DFT results

Crystal; Symmetry; Theory; Remark; Relative energy E_rel (reference: P42/mnm structure) [meV per atom]
carbon dioxide phase III; -; r²SCAN; doubtful: it includes the strain energy of another functional's geometry; -0.23
CSe2 (carbon diselenide); Cmce; r²SCAN+rVV10; doubtful: it includes the strain energy of another functional's geometry; -22.40